Computed values

HCO on the (0001) surface of ruthenium precovered with 11.8 oxygen atoms per nm² (1.02 nm² surface supercell) was studied in rev-vdW-DF2, where its shortest adsorbate-to-substrate C–Ru bond distance equals 2.16 angstrom, its shortest adsorbate-to-substrate O–Ru bond distance equals 2.08 angstrom, its intra-adsorbate C–H bond length equals 1.11 angstrom and its intra-adsorbate C–O bond length equals 1.27 angstrom.